Simulation summary

Task: estimate the r2SCAN on r2SCAN+rVV10 geometries result for a surface O atom (bonded to H and 2 La, and to Zr of the adsorbate; 0.1 Å above the adsorbate-free surface's top heavy atom) beside the adsorbed product of the step O-H* + Zr(NMe2)4 → O-Zr(NMe2)3* + HNMe2 on hydroxylated hexagonal La2O3(0001) (10.0 OH/nm²) (at a coverage of 0.83/nm²) (remark: one of several forms of this termination; the surface is metastable, as it has a lower form; the product may have lower forms).
Answer: Bader atomic charge q(O) in the electronic ground state -1.34 e

Q: What does r2SCAN on r2SCAN+rVV10 geometries give for a surface O atom (bonded to H and Ga, and to In of the adsorbate; donating an H bond to O; level with the adsorbate-free surface's top heavy atom; one of 2 alike) beside the adsorbed product of the step O-H* + InMe3 → O-InMe2* + CH4 on (0001) face of GaN with three quarters of its outermost gallium atoms bound to OH and the remainder to H2O (at a coverage of 0.95/nm²) (remark: the slab has an unscreened polarization field; the surface is metastable, as it has a lower form; the product may have lower forms)?
A: The Bader atomic charge q(O) in the electronic ground state is -1.32 e, the Bader charge on O in the core-hole state, including the charge of the hole is -0.82 e and the highest minus lowest initial-state O 1s core-level shift (CLS) among like atoms is 0.06 eV.

Task: estimate the DFT (r2SCAN) result for an excess oxygen atom in a-Ru50Ti50 (in one cell, at the highest saddle of the easiest endless path, with nearby atoms Ti 1.92, Ti 2.00, Ti 2.02, Ru 2.11, Ru 2.19 Å away) (remark: a learned potential made the glass).
Answer: O Bader charge -1.28 e, rough estimate of the partial volume of oxygen 6.9 Å³ and largest shift in a host atom's position (one ruthenium atom) 0.61 Å

Task: estimate the r2SCAN on r2SCAN+rVV10 geometries result for a surface O atom (bonded to 2 Ta, and to Al of the adsorbate; 1.7 Å below the adsorbate-free surface's top heavy atom) beside the adsorbed product of the step O-H* + AlMe2(OiPr) → O-AlMe(OiPr)* + CH4 on amorphous Ta2O5 with 4.7 OH groups/nm² (at a coverage of 0.79/nm²) (remark: one small patch, and a learned potential made the glass; the surface is metastable, as it has a lower form; the product may have lower forms).
Answer: Bader atomic charge q(O) in the electronic ground state -1.38 e and Bader charge on O in the core-hole state, including the charge of the hole -0.83 e

Task: estimate the DFT (r2SCAN) result for the gallium–silver complex (GaZn–AgZn) in wurtzite zinc monoxide (space group P63mc, No. 186) (in the q = 0 charge state).
Answer: net atomic charge from Bader analysis for one O atom 1.3 Å from the center of the defect -1.27 e, mean Bader charge per atom for 2 O atoms lying 2.5 Å from the defect center -1.29 e, net atomic charge from Bader analysis for one O atom 2.7 Å from the center of the defect -1.24 e, net atomic charge from Bader analysis for one O atom 2.8 Å from the center of the defect -1.24 e, net atomic charge from Bader analysis for one O atom 3.4 Å from the center of the defect -1.29 e and net atomic charge from Bader analysis for one Zn atom 3.6 Å from the center of the defect 1.27 e

Q: What does DFT (r2SCAN) give for the aluminum–aluminum complex (AlZr–AlZr) in monoclinic zirconium(IV) oxide (space group P21/c, No. 14) (charge -2, atom: O with 1 Al at 1.92 Å and 2 Zr at 2.13 to 2.16 Å, 1.9 Å from the defect)?
A: The ground-state q_Bader(O) is -1.42 e and the Δq_Bader(O) relative to the pristine bulk is -0.06 e.

Q: What does r2SCAN on r2SCAN+rVV10 geometries give for an O atom (in C2H5O; bonded to C, and to 3 Ti of the surface) of reacted EtOH (split into C2H5O (on Ti) and H (on Ti)) on bare Ti(0001) slab (at a coverage of 0.84/nm²) (remark: other products may be lower)?
A: The Bader atomic charge q(O) in the electronic ground state is -1.28 e, the Bader charge on O in the core-hole state, including the charge of the hole is -0.80 e and the Bader electron gain ΔN of the adsorbate in response to core ionization (overestimates the transferred charge) is 0.41.

Q: What does r2SCAN on r2SCAN+rVV10 geometries give for an O atom (bonded to C, and to Ti of the surface) of intact adsorbed EtCOOH on surface-hydroxylated anatase TiO2(001) (4.7 OH_t/nm²) (at a coverage of 0.78/nm²) (remark: the real surface's full reconstruction is left out)?
A: The Bader atomic charge q(O) in the electronic ground state is -1.24 e, the Bader charge on O in the core-hole state, including the charge of the hole is -0.73 e and the Bader electron gain ΔN of the adsorbate in response to core ionization (overestimates the transferred charge) is 0.20.

Task: estimate the r2SCAN on r2SCAN+rVV10 geometries result for a surface O atom (bonded to H and 3 Al; donating an H bond to O; 1.4 Å below the adsorbate-free surface's top heavy atom) beside reacted acetylacetone (enol) (split into C5H7O2 (on Al) and H (on O)) on hydroxylated α-Al2O3(1-102) (4.1 terminal OH/nm², 4.1 bridging OH/nm²) (at a coverage of 0.82/nm²) (remark: other products may be lower).
Answer: Bader atomic charge q(O) in the electronic ground state -1.55 e and Bader charge on O in the core-hole state, including the charge of the hole -0.92 e

Task: estimate the DFT (r2SCAN) result for the zinc–fluorine complex (ZnGa–FO) in beta-gallium sesquioxide (net charge 0, O and Ga sites with O–Ga bond lengths of 1.84–1.94 Å (×3) and 1.84–1.87 Å (×4) respectively).
Answer: net atomic charge from Bader analysis for one O atom 3.5 Å from the center of the defect -1.30 e and mean Bader charge per atom for 2 O atoms lying 3.7 Å from the defect center -1.31 e

Q: What does DFT (r2SCAN) give for the hydrogen–hafnium complex (H_i–Hf_Al) in rhombohedral lanthanum aluminium oxide (in the q = 0 charge state)?
A: The mean Bader charge per atom for 2 O atoms lying 3.2 Å from the defect center is -1.55 e, the mean Bader charge per atom for 2 O atoms lying 3.5 Å from the defect center is -1.55 e, the mean Bader charge per atom for 2 La atoms lying 3.6 Å from the defect center is 2.13 e and the mean Bader charge per atom for 2 O atoms lying 4.3 Å from the defect center is -1.54 e.

Q: What does r2SCAN on r2SCAN+rVV10 geometries give for a surface O atom (bonded to 3 Hf; 3.8 Å below the adsorbate-free surface's top heavy atom) beside reacted Al(NMe2)3 (turned into C6H19AlN3 (with H from the slab, on Hf and O)) on amorphous HfO2 with 6.7 OH groups/nm² (at a coverage of 0.84/nm²) (remark: one small patch, and a learned potential made the glass; other products may be lower)?
A: The Bader atomic charge q(O) in the electronic ground state is -1.28 e and the Bader charge on O in the core-hole state, including the charge of the hole is -0.78 e.

Task: estimate the DFT (r2SCAN) result for the vacancy–sodium complex (VO–NaMg) in cubic magnesium monoxide (space group Fm-3m, No. 225) (charge +1, atom: O with 5 Mg at 2.01 to 2.09 Å and 1 Na at 2.17 Å, 2.2 Å from the defect).
Answer: ground-state q_Bader(O) -1.65 e and Δq_Bader(O) relative to the pristine bulk 0.02 e

Task: estimate the DFT (r2SCAN) result for the nitrogen–lanthanum complex (NO–LaZr) in ordered Hf0.5Zr0.5O2 (space group Pc, No. 7) (+2 charge state, polar o-phase, Hf and Zr ordered on alternate (001) planes, O site with O–Hf = 2.04–2.13 Å (×2) and O–Zr = 2.17 Å (×1)).
Answer: O QTAIM charge (single atom, 2.8 Å from the defect centre, lower-valued of 2 site types there) -1.32 e, net Bader charge of one oxygen atom located 2.8 Å from the center of the defect, for the higher-valued of 2 kinds of site there -0.91 e, net atomic charge from Bader analysis for one O atom 2.9 Å from the center of the defect -1.34 e, net atomic charge from Bader analysis for one O atom 3.0 Å from the center of the defect -1.29 e, mean Bader charge per atom for 2 O atoms lying 3.3 Å from the defect center -1.33 e and net atomic charge from Bader analysis for one O atom 3.7 Å from the center of the defect -1.33 e

Q: What does r2SCAN on r2SCAN+rVV10 geometries give for an O atom (bonded to C, and to Si of the surface; one of 2 alike) of intact adsorbed Mo(CO)6 on bare β-Si3N4(0001) (coverage 0.67 per nm²) (remark: the surface is metastable, as it has a lower form; at best metastable, as a reacted form is lower)?
A: The Bader atomic charge q(O) in the electronic ground state is -1.39 e, the Bader charge on O in the core-hole state, including the charge of the hole is -0.81 e and the Bader electron gain ΔN of the adsorbate in response to core ionization (overestimates the transferred charge) is 0.35.

Q: What does r2SCAN on r2SCAN+rVV10 geometries give for a surface O atom (bonded to H and Si, and to Hf of the adsorbate; level with the adsorbate-free surface's top heavy atom) beside the adsorbed product of the step O-HfCl3* + Me2NNH2 → O-HfCl2(NHNMe2)* + HCl (earlier: HfCl4 binds at O-H and loses Cl as HCl) on α-cristobalite SiO2(101) slab with single (Q3) silanols at a coverage of 4.9 nm⁻² (at a coverage of 0.61/nm²) (remark: the product may have lower forms)?
A: The Bader atomic charge q(O) in the electronic ground state is -1.48 e and the Bader charge on O in the core-hole state, including the charge of the hole is -0.89 e.

Q: What does DFT (r2SCAN) give for an interstitial oxygen atom (O_i) in trigonal ditantalum carbide (space group P-3m1, No. 164) (most favorable position, O 4-fold coordinated by Ta)?
A: The Bader charge on O is -1.34 e and the O Bader volume is 8.4 Å³.

Q: What does r2SCAN on r2SCAN+rVV10 geometries give for an O atom (bonded to C, and to Cu of the surface) of intact adsorbed HCOOH on bare Cu(100) slab (at a coverage of 0.99/nm²)?
A: The Bader atomic charge q(O) in the electronic ground state is -1.21 e, the Bader charge on O in the core-hole state, including the charge of the hole is -0.75 e and the Bader electron gain ΔN of the adsorbate in response to core ionization (overestimates the transferred charge) is 0.68.

Task: estimate the r2SCAN on r2SCAN+rVV10 geometries result for a surface O atom (bonded to H, and to Si of the adsorbate; donating an H bond to O; 0.3 Å above the adsorbate-free surface's top heavy atom) beside reacted SiHCl3 (split into Cl3HOSi (with OH from the slab, with no bond to the surface) and H (on Si)) on dimer-reconstructed Si0.5Ge0.5(100) bearing OH on Si and H on Ge in all dimers, in an alternating left-right pattern along the row (at a coverage of 0.82/nm²) (remark: one random arrangement of the alloy; other products may be lower).
Answer: Bader atomic charge q(O) in the electronic ground state -1.52 e and Bader charge on O in the core-hole state, including the charge of the hole -0.92 e

Q: What does r2SCAN on r2SCAN+rVV10 geometries give for a surface O atom (bonded to Si, and to Hf of the adsorbate; accepting an H bond from N; 0.3 Å below the adsorbate-free surface's top heavy atom) beside intact adsorbed HfI4 on amorphous Si2N2O with 1.7 NH2, 3.4 OH and 3.4 NH per nm² (coverage 0.85 per nm²) (remark: one small patch, and a learned potential made the glass; the surface is metastable, as it has a lower form; a bond of the surface opens)?
A: The Bader atomic charge q(O) in the electronic ground state is -1.50 e and the Bader charge on O in the core-hole state, including the charge of the hole is -0.88 e.

Q: What does DFT (r2SCAN) give for an O atom (bonded to 1 Si at 1.86 Å and 3 W at 2.09 to 2.31 Å; bonded to the added Si; 1.4 Å outside the electrode's outer plane) at Si on Hf's site (2.8 Å into the monoclinic HfO2(010) from the electrode's outer plane) in a stack of monoclinic HfO2(010) between W(110) electrodes (remark: one small model of the interface; includes a wider rearrangement of the stack; atoms move off their sites)?
A: The net atomic charge of O from Bader analysis of the ground state is -1.38 e.

Task: estimate the r2SCAN on r2SCAN+rVV10 geometries result for an O atom (bonded to H and C) of intact adsorbed CF3COOH on bare Ge(100), with buckled dimers (p(2×2)) (coverage 0.78 per nm²).
Answer: Bader atomic charge q(O) in the electronic ground state -1.18 e, Bader charge on O in the core-hole state, including the charge of the hole -0.71 e and Bader electron gain ΔN of the adsorbate in response to core ionization (overestimates the transferred charge) 0.34

Q: What does DFT (r2SCAN) give for the zirconium–magnesium complex (ZrIn–MgIn) in bixbyite diindium trioxide (charge 0, on the In site with 6 O at 2.18 Å and the In site with 6 O at 2.13 to 2.23 Å, atom: O with 2 In at 2.13 to 2.20 Å, 1 Zr at 2.14 Å and 1 Mg at 2.20 Å, 2.1 Å from the defect)?
A: The ground-state q_Bader(O) is -1.36 e and the Δq_Bader(O) relative to the pristine bulk is -0.07 e.

Q: What does DFT (r2SCAN) give for the hydrogen–aluminum complex (H_i–Al_Ge) in α-quartz germanium(IV) oxide (space group P3121, No. 152) (in the q = 0 charge state)?
A: The net atomic charge from Bader analysis for one O atom 4.0 Å from the center of the defect is -1.26 e and the net atomic charge from Bader analysis for one Ge atom 4.1 Å from the center of the defect is 2.51 e.

Task: estimate the DFT (r2SCAN) result for the zirconium–aluminum complex (ZrY–AlY) in C-type yttrium sesquioxide (q = -1, 6-fold coordinated Y site, host Y–O bond lengths 2.25–2.33 Å).
Answer: net atomic charge from Bader analysis for one O atom 3.2 Å from the center of the defect -1.44 e, net atomic charge from Bader analysis for one Y atom 3.4 Å from the center of the defect 2.21 e, mean Bader charge per atom for 2 O atoms lying 3.6 Å from the defect center -1.45 e, net atomic charge from Bader analysis for one Y atom 3.8 Å from the center of the defect 2.12 e, net atomic charge from Bader analysis for one O atom 3.9 Å from the center of the defect -1.43 e and net atomic charge from Bader analysis for one Y atom 4.3 Å from the center of the defect 2.10 e

Task: estimate the DFT (r2SCAN) result for an interstitial oxygen atom (O_i) in trigonal divanadium nitride (space group P-31m, No. 162) (other low-energy position, O in place of a host N pushed off-site, O neighbors V ×6 and N ×1, O offset 0.17 Å from the nearest regular N lattice site).
Answer: Bader charge on O -1.35 e and O Bader volume 8.3 Å³

Task: estimate the r2SCAN on r2SCAN+rVV10 geometries result for an O atom (in C6O5W; bonded to C; 5.2 Å above the adsorbate-free surface's top heavy atom; one of 2 alike) of reacted W(CO)6 (split into C6O5W (on Al and N) and O (on Al)) on bare (10-10) face of AlN (at a coverage of 1.08/nm²) (remark: other products may be lower).
Answer: Bader atomic charge q(O) in the electronic ground state -1.14 e, Bader charge on O in the core-hole state, including the charge of the hole -0.68 e, Bader electron gain ΔN of the adsorbate in response to core ionization (overestimates the transferred charge) 0.29 and highest minus lowest initial-state O 1s core-level shift (CLS) among like atoms 0.21 eV

Task: estimate the r2SCAN on r2SCAN+rVV10 geometries result for an O atom (bonded to 2 Si of the surface) of reacted SOCl2 (split into Cl2S (with no bond to the surface) and O (on Si)) on OH/H-terminated Si(100)-(2×1) (one of each per dimer, all OH on the same side of the dimer row) (at a coverage of 0.85/nm²) (remark: the surface is metastable, as it has a lower form; other products may be lower).
Answer: Bader atomic charge q(O) in the electronic ground state -1.63 e, Bader charge on O in the core-hole state, including the charge of the hole -0.96 e and Bader electron gain ΔN of the adsorbate in response to core ionization (overestimates the transferred charge) 0.28

Task: estimate the r2SCAN on r2SCAN+rVV10 geometries result for an O atom (bonded to Ru, and to As and Ga of the surface) of intact adsorbed RuO4 on bare (110) face of GaAs (at a coverage of 0.74/nm²) (remark: partly dissociated, with a bond stretched by over 18%; a bond of the surface opens; less sure, as electrons probably drifted into a level that the hole pulls down).
Answer: Bader charge on O in the core-hole state, including the charge of the hole -0.72 e and Bader electron gain ΔN of the adsorbate in response to core ionization (overestimates the transferred charge) 0.58

Q: What does r2SCAN on r2SCAN+rVV10 geometries give for an O atom (in OH; bonded to H, and to C of the surface) of reacted H2O (split into OH (on C) and H (on C)) on bare diamond(100), with symmetric dimers (2×1) (at a coverage of 0.99/nm²) (remark: other products may be lower)?
A: The Bader atomic charge q(O) in the electronic ground state is -1.20 e, the Bader charge on O in the core-hole state, including the charge of the hole is -0.76 e and the Bader electron gain ΔN of the adsorbate in response to core ionization (overestimates the transferred charge) is 0.34.

Task: estimate the DFT (r2SCAN) result for migration of the oxygen interstitial in cubic columbium carbide (space group Fm-3m, No. 225) (in its stable configuration O displaces C and occupies its site, at the highest-energy transition state for 3D diffusion, O coordinated by 4 C and 3 Nb).
Answer: Bader charge on O -1.10 e and O Bader volume 7.4 Å³

Q: What does DFT (r2SCAN) give for an O atom (bonded to 4 Al at 1.79 to 2.27 Å; 3.5 Å from the defect's centre; 3.5 Å into the amorphous Al2O3 from the electrode's outer plane) at N on O's site (1.0 Å outside the electrode's outer plane) in a stack of amorphous Al2O3 layer between (110)-oriented molybdenum electrodes with an additional 6.2 oxygen atoms per square nanometre (remark: one small model of the interface; the stack has a lower, rebuilt form; includes a wider rearrangement of the stack; atoms move off their sites)?
A: The net atomic charge of O from Bader analysis of the ground state is -1.74 e and the electron accumulation on the atom upon its core ionization, counted over bands within approx. 1 eV of the Fermi level is 0.00.